ZnBa<sub>2</sub>TeO<sub>6</sub> [#12] / r2SCAN, of the electrons alone, at long wavelengths / refractive index: 1.990 / birefringence: 0.016
In<sub>4</sub>PtW [#22] / r2SCAN+rVV10 / density: 12.07 g/cm³ / energy above competing phases: 408 meV/atom / cohesive energy: 4.07 eV/atom
KYHgTe3 [Cmcm], gap: own, wavelength: 2000, thickness: 500 / r2SCAN+rVV10 with independent particles and r2SCAN+rVV10's gap, where absorption reaches 1 per μm / photon energy at which absorption reaches 1 per μm: 1.50 eV
SrPbLaF7 [Cm] / GGA-PBEsol / formation energy: -3.52 eV/atom
Pd<sub>2</sub>Ca<sub>3</sub>H<sub>7</sub> [#139] / GGA-PBEsol / lowest plasma frequency of any direction: 0.10 eV / highest plasma frequency of any direction: 4.91 eV / root-mean-square Fermi velocity: 8.28 10⁵ m/s / resistivity times mean free path: 27.2 10⁻¹⁶ Ω m² / resistivity times mean free path, along the best axis: 18.1 10⁻¹⁶ Ω m² / spin polarisation of the current, negative for the minority spin: 0.0 %
Ga<sub>4</sub>Zn [#123] / r2SCAN+rVV10 / calculated band gap: 0.00 eV
Co<sub>5</sub>Mg<sub>2</sub>SiB<sub>2</sub> [#127] / GGA-PBEsol / mean linear thermal expansion at 300 K in the full quasi-harmonic approximation by PBEsol: 9.5 10⁻⁶/K / share of the other modes' expansion at 300 K that stiffening modes cancel, by PBEsol: 0.0 %
NiK<sub>2</sub>F<sub>5</sub> [#14] / r2SCAN+U / largest atomic moment: 0.91 μB / magnetisation: 0.00 T / lead of parallel spins over the best other order: -42 meV per magnetic atom